Simulation summary

When the reaction [C6H17N2Si]* + Hf(MeCp)2Me(OMe) → Me* + [C6H17N2Si]Hf(MeCp)2(OMe)* (Hf(MeCp)2Me(OMe) = methoxo(methyl)bis(methylcyclopentadienyl)hafnium) at a full inhibitor layer of bis(dimethylamino)dimethylsilane (bound by SiMe2(NMe2)2 → SiC6H17N2* + ½ H2; 1.9 per nm²) on bare Ru(0001) (1.57 nm² cell) is calculated with rev-vdW-DF2//r2SCAN+rVV10 (remark: not checked against measurements), the energy of the adsorbed products relative to the separated reactants is 0.54 eV. When the dissociation of adsorbed CHC into adsorbed C2 and H on Mo(321) is calculated with r2SCAN+rVV10//rev-vdW-DF2 (remark: not checked against measurements), the ΔE_r (each adsorbed species calculated separately) is -0.31 eV.